Computed values

At the PET-MAD-S 1.6 (machine-learned potential) level, SnGe3Te8 (P-4) (remark: doubtful: it relaxed to a cell whose proportions differ from the given one's by over 8%) shows a K_0 of 15 GPa.
At the PBEsol level, Ba3Y4O9 (R-3) shows a K_0 of 113 GPa.
At the PBEsol level, Zn₃CdBi₂P₂N₈ (P1) shows a K_0 of 141 GPa.
According to PET-MAD-S 1.6 (machine-learned potential), RbZnAs (P4/nmm) has a K_0 of 21 GPa.